First-principles data

r²SCAN predicts that a two-dimensional crystal of ordered MoTe₁.₂₅Se₀.₇₅ has a calculated energy gap of 1.25 eV.